Computed values

formula  system  functional  absolute HOMO level on the vacuum scale, atom side [eV]  absolute LUMO level on the vacuum scale, atom side [eV]
one Pd atom on free-standing pristine monolayer h-BN, at 6% biaxial tension  landing site, 72 atoms in the sheet supercell  HSE06+rVV10 on r²SCAN+rVV10 geometries  -5.60  -2.25
one Sb atom on free-standing monolayer 1H-MoS2 with a vacancy of one Mo and three of its S neighbours (cut from the upper face)  where it lands from above, in a periodic sheet of 77 atoms  r²SCAN+rVV10  -5.67  -5.20